Computed values

r2SCAN gives Cu$_8$In$_2$S$_9$ (P-3m1) a volume of 18.8 Å³ per atom.
PBE predicts that NbWNi$_2$B$_2$ (Pmn2$_1$) has a volume of 10.7 Å³ per atom.
r2SCAN predicts that Cs$_{10}$Cu$_9$Br$_6$Cl$_{14}$ (P-1) has a volume of 35.5 Å³ per atom.
r2SCAN predicts that PaScC2 (I41/amd) has a volume of 15.1 Å³ per atom.